Calculated properties

With DFT-r2SCAN, we obtain for Cr2 Ga1 V1 (Ama2, orthorhombic) a density of states at the Fermi level of 0.52 per eV per atom.
Calculations on Sr1 Y2 Zn3 (P4/mmm, tetragonal) with DFT-r2SCAN yield a density of states at the Fermi level of 0.69 per eV per atom.
Calculations on In2 Pd8 S1 (P4/mmm, tetragonal) with DFT-r2SCAN yield a density of states at the Fermi level of 0.31 per eV per atom.
With DFT-r2SCAN, we obtain for Ir1 O6 Rh1 Ta1 (P4_2nm, tetragonal) a density of states at the Fermi level of 0.037 per eV per atom.
With DFT-r2SCAN, we obtain for Nb1 Ta5 W4 (P4/mmm, tetragonal) a density of states at the Fermi level of 0.88 per eV per atom.
Calculations on Ge64 O1 (P-43m, cubic) with DFT-r2SCAN yield a density of states at the Fermi level of 0.19 per eV per atom.
With r²SCAN+U, we obtain for Fe1 O7 Ru1 Y2 (Imma, orthorhombic) a density of states at the Fermi level of 0.008 per eV per atom.
With r²SCAN+rVV10, we obtain for K1 N1 Na1 (C2/m, monoclinic) a density of states at the Fermi level of 0.34 per eV per atom.
Calculations on Y3In3Al2 (Cmcm) with DFT-r2SCAN yield a density of states at the Fermi level of 0.68 per eV per atom.
Calculations on La1 Pt3 Si1 (P4mm, tetragonal) with DFT-r2SCAN yield a density of states at the Fermi level of 0.62 per eV per atom.
Calculations on La4Ga2Ge5 (P2/m) with DFT-r2SCAN yield a density of states at the Fermi level of 0.34 per eV per atom.
Calculations on Al1 Ga12 Y2 (P4/nbm, tetragonal) with DFT-r2SCAN yield a density of states at the Fermi level of 0.17 per eV per atom.